According to DFT (PBEsol), In2Al5As5P2 [R3m] (remark: doubtful) has a mean electronic relative permittivity of 10.17, a mean lattice thermal conductivity at 300 K of 19.21 W/(m K), a lattice thermal conductivity across the c axis at 300 K of 23.25 W/(m K), a lattice thermal conductivity along the c axis at 300 K of 11.14 W/(m K), a mean lattice thermal conductivity at 300 K with a single isotope of each element of 19.23 W/(m K) and a long-wavelength refractive index (mean over directions) of 3.189.
At the PET-OMAD-S (machine-learned potential) level, RhSn [P6₃/mmc] (remark: without LO-TO splitting) shows a highest zone-center phonon frequency of 211 cm-1.
At the HSE06 hybrid DFT level, TlMgGaCl₆ [P312] shows a bulk modulus of 20 GPa.
At the rVV10 level, V2S3Se [Pm] shows a net magnetic moment of 0.29 μB/atom.